First-principles data

1. V2RuGe (F-43m): r2SCAN formation energy per atom -0.38 eV atom⁻¹
2. ZrTe2Br2 (C2/m): HSE06+D3 formation energy per atom -1.06 eV atom⁻¹
3. CaPdZn (Pnma): BEEF-vdW formation energy per atom -0.65 eV atom⁻¹
4. Mn3WO6 (R3): r2SCAN formation energy per atom -2.13 eV atom⁻¹
5. Zr16BC15 (Im-3m, #229), no spin: r2SCAN formation energy per atom -0.96 eV atom⁻¹
6. Tl2PbSiTe4 (I-42m): r2SCAN+rVV10 formation energy per atom -0.30 eV atom⁻¹
7. Zr9Te17 (P3m1), no spin: r2SCAN+rVV10 formation energy per atom -0.99 eV atom⁻¹
8. MnSc7V8O32 (P1, #1): r2SCANh formation energy per atom -3.01 eV atom⁻¹